Calculated properties

crystal; symmetry; theory; result
intermetallic Mn2CoPt2Fe3; Amm2; PET-OMat-S (machine-learned potential); cell volume per atom 13 Å³ per atom
magnesium indium oxide Mg2InO4; I4/mmm; optPBE-vdW; D(E) averaged from about 0.2 eV below to about 0.2 eV above E_F 0.867 states/eV per atom